Zn₄SeS₃ in R3m, no. 160 was studied in derived from AMSET without the carriers' screening of phonons (r²SCAN's bands fitted to HSE06's, with spin-orbit coupling), and from the phonons' Boltzmann equation (r²SCAN+rVV10), where its ZT_max (n-type, T = 900 K, κph scaled from 300 K) equals 0.079. Zn₅Te₄S in Imm2, no. 44 was studied in derived from AMSET without the carriers' screening of phonons (r²SCAN's bands fitted to HSE06's, with spin-orbit coupling), and from the phonons' Boltzmann equation (r²SCAN), where its ZT_max (n-type, T = 900 K, κph scaled from 300 K) equals 0.169.